Simulation summary

Al3CrO6 in P-1 / r2SCAN+U / mean atomic volume: 8.8 Å³ per atom